harmonic transition-state theory on optB88-vdW//rev-vdW-DF2 predicts that the reaction Si2Cl6* → 2 SiCl3* on Si-terminated TaSi2(10-12) precovered with 7.9 Cl per nm² (1.53 nm² cell) (remark: the same calculation in rev-vdW-DF2 missed its lab check on clean surfaces' barriers; the surface itself rearranges; the layer rearranges into a lower form than its reference; an adsorbed state may be short-lived; the barrier may be too high, as the path starts above the reactants' lowest state; counts from the reactant's rearranged layer; the top may be too high, as its layer is in a higher form than the reactant's; may include a further rebuilding of the surface; DFT didn't follow the whole path; may be too fast, as any rise to the separated fragments isn't counted) has a log10 of the forward rate coefficient in s⁻¹ at 200 °C of -16.6, a log10 of the forward rate coefficient in s⁻¹ at 300 °C of -11.7 and a log10 of the forward rate coefficient in s⁻¹ at 400 °C of -8.3.

r²SCAN+rVV10 gives Ti4 cluster adsorbed on monolayer MoS2 (lowest form found, unreacted with the surface) (remark: this method missed its lab check; the intact adatom is only metastable; rests on an intact structure that is metastable against reacting with the surface) an energy gain per atom on clustering of isolated adatoms (positive if clustering is favorable) of 1.04 eV and an adatom detachment energy (one atom, final state an isolated adatom) of 0.83 eV.

r²SCAN gives magnesium at the titanium position in TiRu (No. 221) a net Bader charge of magnesium of 1.58 e, a Mg magnetic moment of 0 μ_B, a relaxation volume of 0.3 Å^3, a nearest Mg–Ru separation of 2.70 angstrom and a nearest Mg–Ti separation of 3.03 angstrom.

CCSD(T)//ωB97X-D3(BJ) predicts that the gas-phase dissociative ionization e⁻ + GeH3(NEt2) → GeH2(NEt2)⁺ + H + 2 e⁻ (remark: not checked against measurements) has a thermochemical threshold at 0 K of 9.61 eV.